Task: estimate the r²SCAN result for Na3Ag3Sb2 (space group R-3m, rhombohedral) (remark: doubtful).
Answer: ε_∞ (isotropic average) 13.15 and n_∞ (orientational average) 3.626

Q: What does r²SCAN give for RbK3AuICl2 (space group Pm, monoclinic)?
A: The ε_∞ (isotropic average) is 2.753 and the n_∞ (orientational average) is 1.659.

Task: estimate the GGA-PBEsol result for MgCdHgTe3 (space group P-4m2, tetragonal) (remark: doubtful).
Answer: ε_∞ (isotropic average) 9.351, κ_l,avg (300 K) 1.504 W/mK, κ_lat ⊥ c at 300 K 1.731 W/mK, lattice contribution to the c-axis thermal conductivity at 300 K 1.050 W/mK, orientation-averaged phonon thermal conductivity at 300 K for isotopically pure material 1.515 W/mK and n_∞ (orientational average) 3.058

Q: What does r2SCAN+D3(BJ) give for ordered Ba0.2Sr0.8O (space group C2/m, monoclinic)?
A: The ε_∞ (isotropic average) is 3.610 and the n_∞ (orientational average) is 1.900.

Q: What does r2SCAN+D4 give for CsRb4AgO2Te (space group P4/mmm, tetragonal)?
A: The ε_∞ (isotropic average) is 3.306 and the n_∞ (orientational average) is 1.818.

Task: estimate the r2SCAN+D3(BJ) result for Ca2CdSeO6 (space group R3, rhombohedral) (in the Ca2CdTeO6 lattice).
Answer: ε_∞ (isotropic average) 4.220 and n_∞ (orientational average) 2.054

Q: What does GGA-PBEsol give for CdInGaSe2Te2 (space group C2) (+2.4% uniaxial strain along [001], other dimensions held) (remark: doubtful)?
A: The ε_∞ (isotropic average) is 8.871 and the n_∞ (orientational average) is 2.978.

Task: estimate the GGA-PBEsol result for NaCP (space group Cc, monoclinic).
Answer: ε_∞ (isotropic average) 4.438 and n_∞ (orientational average) 2.107